Simulation summary

GGA-PBEsol gives ReNiSn (space group P-42m) a near-Fermi-level density of states (DOS, window half-width ≈ 0.4 eV) of 1.052 states/eV per atom and an energy relative to the ordered F-43m structure of -61.74 meV per atom.
PET-OMat-S (machine-learned potential) predicts that NiIr8 (space group I4/mmm) (uniaxial strain ∥ [100]: +1.5%) has an elastic strain energy of 4.428 meV per atom and a uniaxial normal stress (compression negative) of 6.493 GPa.
r²SCAN predicts that Sn4Ge2Se3Te3 (space group P2/m) ((001) biaxial strain, ε = -0.5%) has an elastic strain energy of 0.398 meV per atom and an average of the two in-plane principal stresses (tension taken as positive) of -0.406 GPa.
MACE-MPA-0 (machine-learned potential) predicts that VTiO4 (space group I-4m2) has an elastic constant C11 of 193.3 GPa, an elastic constant C12 of 224.3 GPa, an elastic constant C13 of 133.6 GPa, an elastic constant C33 of 183.8 GPa and an elastic constant C44 of 10.75 GPa.